Crystal, Space group, Method, Remark, Result, measured
trigonal Bi1 Cl6 In1 Pb1, No. 163, r2SCAN+rVV10, -, nearest neighbours (Bi–Cl) 2.72 Å; nearest neighbours (Pb–Cl) 2.90 Å; nearest neighbours (In–Cl) 3.12 Å, -
rhombohedral Ag12 Al6 Mg1, No. 148, DFT (r2SCAN), "metallic, and in good metals electrons carry most of the heat", bulk over shear modulus 3.23; longitudinal sound speed 4.34 km/s; transverse sound speed 2.03 km/s; mean sound speed 2.29 km/s; Debye temperature 267 K; minimum lattice thermal conductivity 0.72 W/(m K), -
monoclinic As4 Cu2 Hf2 Pd2 Ti1, No. 6, DFT (r2SCAN), -, states at the Fermi level 0.38 per eV per atom, -
tetragonal Ba1 Mo1 P2 Ru1, No. 119, DFT (r2SCAN), -, resistivity times mean free path along worst axis 241 ×10⁻¹⁶ Ω m², -
Li2Ba3Cd2As4, P-3m1, r2SCAN+rVV10 shifted to the HSE06 gap, -, calculated onset above band gap 0.35 eV; onset of direct absorption at 10 per μm 2.13 eV; direct absorption at 589 nm 9.7 per μm; efficiency of an ideal solar cell 0.5 μm thick by direct absorption 24.3 %, -
LaZrP2, R-3m, DFT (r2SCAN), -, shear modulus 64.3 GPa; Young's modulus 160 GPa; Poisson ratio 0.25; density 5.39 g/cm³; hydrostatic bulk modulus 105 GPa; universal anisotropy index 0.95, -
SrAgSb2, Pnma, r2SCAN+rVV10, -, interband ε2 (3 eV) 8.1; interband ε2 (5 eV) 7.9, -
trigonal Al1 Pd3 Sc2, No. 164, DFT (r2SCAN), -, resistivity times mean free path along worst axis 12.7 ×10⁻¹⁶ Ω m², -
orthorhombic Ga2 Si1 Sr3, No. 62, DFT (r2SCAN), -, nearest neighbours (Ga–Si) 2.54 Å; nearest neighbours (Sr–Si) 3.17 Å; nearest neighbours (Sr–Ga) 3.28 Å, -
CeAgNSe, P4/nmm, DFT (r2SCAN), -, "electrons per atom (filled shells, N 2p) 3.7; band centre from the valence band top (filled shells, N 2p) -2.20 eV; electrons per atom (filled shells, Se 4p) 4.7; band centre from the valence band top (filled shells, Se 4p) -2.67 eV", -
C12H12FeO6, P21/c, r2SCAN+rVV10, -, bulk over shear modulus 2.21; longitudinal sound speed 5.39 km/s; transverse sound speed 2.86 km/s; mean sound speed 3.20 km/s; Debye temperature 454 K; minimum lattice thermal conductivity 1.4 W/(m K), -
monoclinic Cd1 Cl2 O2, No. 12, r2SCAN+rVV10, -, formation energy -0.88 eV/atom, -
monoclinic Bi2Te2O5(TeO3)2, -, r2SCAN shifted to the HSE06 gap with spin–orbit coupling, -, onset of direct absorption at 1 per μm 3.80 eV; calculated onset above band gap 0.02 eV; onset of direct absorption at 10 per μm 4.07 eV; direct absorption at 589 nm 0.00 per μm; efficiency of an ideal solar cell 0.5 μm thick by direct absorption 0.3 %, -
orthorhombic Co1 Ir1 Ru1, No. 44, DFT (r2SCAN), -, states at Fermi level with spin-orbit coupling 1.03 per eV per atom; cohesive energy with spin-orbit coupling 5.63 eV/atom, -
tetragonal Br2 Ca1 I2 Rb2, No. 139, hybrid DFT (HSE06), -, calculated least direct gap 5.01 eV; calculated band gap with spin-orbit coupling 4.69 eV; calculated least direct gap with spin-orbit coupling 4.69 eV, -
alluaudite NaMnFe2(PO4)3, -, r2SCAN+U, -, energy above hull 0.0 meV/atom; density 3.58 g/cm³, "density 3.62 g/cm³ (alluaudite, calculated from X-ray cell)"
CrSiPO, P4/nmm, DFT (r2SCAN), -, mean Bader charge (Cr) 1.46 e; mean Bader charge (Si) 1.13 e; mean Bader charge (P) -1.25 e; mean Bader charge (O) -1.34 e, -
trigonal Cd2 Cl9 Cs3 Ge1, No. 164, r2SCAN+rVV10, -, electron effective mass 0.32 m_e, -
triclinic Mg1 O7 P2 V1, No. 2, r2SCAN+U, -, "electrons per atom (filled shells, V 3d) 3.4; band centre from the valence band top (filled shells, V 3d) -0.84 eV; electrons per atom (filled shells, P 3p) 1.0; band centre from the valence band top (filled shells, P 3p) -8.13 eV; electrons per atom (filled shells, O 2p) 4.9; band centre from the valence band top (filled shells, O 2p) -5.96 eV", -
orthorhombic Ge1 Sc1, No. 62, DFT (r2SCAN), -, formation energy -0.88 eV/atom, -
DyPdGe, Pmmn, DFT (r2SCAN), -, nearest neighbours (Pd–Ge) 2.53 Å; nearest neighbours (Dy–Pd) 2.93 Å; nearest neighbours (Dy–Ge) 3.00 Å, -
TiMnP, Pnma, DFT (r2SCAN), -, elastic constant (C11) 320 GPa; elastic constant (C12) 126 GPa; elastic constant (C13) 66.9 GPa; elastic constant (C22) 284 GPa; elastic constant (C23) 89.6 GPa; elastic constant (C33) 318 GPa, -
rhombohedral O2 Rb1 Tb1, No. 166, DFT (r2SCAN), -, mean Bader charge (Rb) 0.81 e; mean Bader charge (Tb) 2.12 e; mean Bader charge (O) -1.46 e, -
hexagonal S6 Sn1 V3, No. 193, DFT (r2SCAN), -, formation energy -0.98 eV/atom, -
cubic Ga3 Pd1 Sc1, No. 221, DFT (r2SCAN), -, formation energy -0.63 eV/atom, -
triclinic C17H17ClN2O, No. 2, r2SCAN+rVV10, -, volume 9.4 Å³/atom, -
tetragonal Ni1 Rh2 Zn1, No. 123, DFT (r2SCAN), -, field gradient Vzz (Ni) 0.83 ×10²¹ V/m²; field gradient's asymmetry (Ni) 0.00; quadrupole coupling size (Ni) 3.27 MHz; highest NQR line (Ni) 1.63 MHz; field gradient Vzz (Rh) -3.10 ×10²¹ V/m²; field gradient's asymmetry (Rh) 0.83, -
tetragonal As2 Ir1 La1 Ni1, No. 129, DFT (r2SCAN), -, "electrons per atom (filled shells, La 5d) 2.2; band centre from the Fermi level (filled shells, La 5d) -2.86 eV; electrons per atom (filled shells, La 4f) 0.2; band centre from the Fermi level (filled shells, La 4f) -1.79 eV; electrons per atom (filled shells, Ni 3d) 8.9; band centre from the Fermi level (filled shells, Ni 3d) -1.62 eV", -
CsAg2SnCl8, P-1, r2SCAN+rVV10 shifted to the HSE06 gap, -, calculated onset above band gap 0.00 eV; onset of direct absorption at 10 per μm 0.76 eV; efficiency of an ideal solar cell 0.5 μm thick by direct absorption 23.7 %, -
BaSrInNbO6, F-43m, DFT (r2SCAN), -, "electrons per atom (filled shells, Ba 5p) 5.9; band centre from the valence band top (filled shells, Ba 5p) -10.37 eV; electrons per atom (filled shells, In 5s) 0.5; band centre from the valence band top (filled shells, In 5s) -5.31 eV; electrons per atom (filled shells, In 5p) 0.7; band centre from the valence band top (filled shells, In 5p) -3.34 eV", -
orthorhombic Ca3 S4 Y1, No. 47, DFT (r2SCAN), -, states at the Fermi level 0.25 per eV per atom, -
Rb3ZnNi2F9, P-3m1, r2SCAN+U, -, field gradient Vzz (Zn) 0.00 ×10²¹ V/m²; field gradient Vzz (Ni) 0.007 ×10²¹ V/m²; field gradient's asymmetry (Ni) 0.00; quadrupole coupling size (Ni) 0.026 MHz; highest NQR line (Ni) 0.013 MHz, -